DFT results

copper dialuminide [I4/mcm], point defect Mo_Al, chemical-potential range limited by precipitation of the pure elements or by vacancies forming spontaneously, without other compounds as competing phases by PBEsol on r2SCAN geometries (remark: not checked against measurements) -> heat of solution of bulk molybdenum at the Cu-rich limit 0.61 eV, heat of solution of bulk molybdenum at the Al-rich limit 0.87 eV
an extra Mo atom in amorphous SiOCN with 11% H, charge +2, Fermi level at mid-gap, mean over cells' lowest sites by r2SCAN (remark: not checked against measurements; the glass is a bond-switching model; the glass settled further in some cells) -> dissolution energy relative to bulk Mo 5.30 eV, E_sol vs. isolated Mo atom -0.31 eV
amorphous SiO2, one CO2 molecule, at one cell's lowest site, centred 2.8 Å from the nearest atom of the undisturbed glass, closest contact C to O 2.84 Å by r2SCAN on r2SCAN+rVV10 geometries (remark: not checked against measurements; a learned potential made the glass) -> insertion energy (from the gas phase, negative when bound) -0.16 eV
scandium trialuminide [Pm-3m], point defect Si_Al by RPBE on r2SCAN geometries (remark: not checked against measurements) -> solution energy of Si relative to bulk Si and bulk Al 0.35 eV
added Ru atom in a-LaAlO3, q = -1 e, Fermi level in mid-gap, arithmetic mean over the global-minimum sites of the cells by r2SCAN+rVV10 on r2SCAN geometries (remark: not checked against measurements; a learned potential made the glass) -> dissolution energy relative to bulk Ru 4.56 eV, E_sol vs. isolated Ru atom -2.11 eV
titanium trialuminide [I4/mmm], point defect Ge_Ti by r2SCAN (remark: not checked against measurements) -> solution energy of Ge relative to bulk Ge and bulk Ti 3.11 eV
nickel monoaluminide [Pm-3m], point defect Cl_i, lowest-energy site, Cl coordinated by 2 Ni and 2 Al, Cl from HCl with H2 as by-product by PBEsol on rescaled r2SCAN geometries (remark: not checked against measurements; the small cell strains the interstitial, raising its energy) -> dissolution energy neglecting zero-point vibrations 6.10 eV, zero-point-corrected dissolution energy (zero-point term from r²SCAN) 6.12 eV
trimolybdenum silicide [Pm-3n], one F atom captured by the Si monovacancy, F neighboring 5 Mo, incl. Si vacancy formation, μ_F from HF with H2 as product, μ_Si from pure Si by RPBE on rescaled r2SCAN geometries (remark: not checked against measurements) -> dissolution energy neglecting zero-point vibrations 5.53 eV, zero-point-corrected dissolution energy (zero-point term from r²SCAN) 5.47 eV
titanium aluminide [P4/mmm], point defect B_i, lowest-energy site, B coordinated by 2 Al and 4 Ti, B from B2H6 with H2 as by-product by RPBE on rescaled r2SCAN geometries (remark: not checked against measurements; run without spin, though r2SCAN would give the crystal moments) -> dissolution energy neglecting zero-point vibrations 0.20 eV, zero-point-corrected dissolution energy (zero-point term from r²SCAN) -0.10 eV
Ni [Fm-3m], C trapped at a vacancy, ferromagnetic, C next to 6 Ni, including the vacancy's formation, C taken from diamond by RPBE (remark: not checked against measurements) -> dissolution energy neglecting zero-point vibrations 1.86 eV
added Y atom in a-Si3N4, charge state q = 0, lowest-energy site per supercell, averaged over supercells by DD-PBE0 on r2SCAN geometries (remark: not checked against measurements; a learned potential made the glass; the guest binds to a flaw of the glass in some cells; an electronic state is unsure; charge or spin leaves the guest in some cells) -> E_sol vs. isolated Y atom -5.02 eV
ruthenium aluminide [Pm-3m], point defect H_i, lowest-energy site, H coordinated by 2 Ru and 2 Al, relative to gas-phase H2 by RPBE on rescaled r2SCAN geometries (remark: not checked against measurements) -> dissolution energy neglecting zero-point vibrations 0.50 eV, zero-point-corrected dissolution energy (zero-point term from r²SCAN) 0.61 eV
fluorosilicate glass (SiOF) with 7% F (modelled as Si36F8O68), one NH3 molecule, at one cell's lowest site, centred 2.32 Å from the nearest atom of the undisturbed glass, closest contact H to F 2.00 Å by r2SCAN+rVV10 (remark: not checked against measurements; the glass is a bond-switching model) -> insertion energy (from the gas phase, negative when bound) -0.61 eV, E_sol(with ZPE) − E_sol(without ZPE) 0.17 eV
tantalum mononitride [P-6m2], one O atom captured by the Ta monovacancy, O with 2 Ta and 4 N neighbors, incl. Ta vacancy formation, μ_O from H2O with H2 as product, μ_Ta from pure Ta by r2SCAN (remark: not checked against measurements) -> dissolution energy neglecting zero-point vibrations 5.17 eV, dissolution energy including zero-point vibrational energy 4.98 eV
an extra Cu atom in organosilicate glass (SiCOH) with CH2 as a quarter of its bridges, charge +2, Fermi level at mid-gap, mean over cells' lowest sites by r2SCAN+rVV10 on r2SCAN geometries (remark: not checked against measurements; the glass is a bond-switching model; an electronic state is unsure) -> dissolution energy relative to bulk Cu 5.86 eV, E_sol vs. isolated Cu atom 1.73 eV
Si28B24N54C8H10 model of amorphous SiBCN with 8 at.% hydrogen, one Kr atom, min.-energy site, 1 cell, d(center–nearest atom) = 3.08 Å in pristine glass, min. contact d(Kr···H) = 3.08 Å by r2SCAN+rVV10 (remark: not checked against measurements; the glass is a bond-switching model) -> insertion energy (from the gas phase, negative when bound) -0.43 eV, E_sol(with ZPE) − E_sol(without ZPE) 0.01 eV